DFT results

| Compound | Space group | Case | Functional | Remark | Result |
|---|---|---|---|---|---|
| 2H-molybdenum diselenide | P6₃/mmc | nitrogen interstitial | r2SCAN+rVV10 with HSE06 band edges | a lower state may be missing | (1−/0) CTL above the VBM 0.65 eV; (1−/0) CTL below the CBM 0.75 eV |
| alpha-quartz silica | P3₂21 | silver interstitial, net spin 1 μB at charge 0 and 0 μB at charge -1, in a metastable form at charge 0 | hybrid DFT (HSE06) | one charge is never the lowest (negative U) | (1−/0) CTL above the VBM 3.91 eV; (1−/0) CTL below the CBM 3.92 eV |
| 4H-silicon carbide | - | molybdenum at the silicon position, in its lowest form at each charge | DD-r2SCAN | its two charges lie on unlike sites or axes; not checked against measurements | (1+/2+) CTL above the VBM 0.61 eV; pressure coefficient of ε(+2/+1) − E_V 5 meV/GPa; pressure coefficient of the energy separation from the (+2/+1) level up to the CBM -2 meV/GPa |
| monoclinic ZrO2 | P21/c | Ga on Zr's site | DD-RSH-CAM | a charge may not be stable; this method missed its lab check | (3−/1−) CTL above the VBM 5.99 eV; (3−/1−) CTL below the CBM 0.29 eV |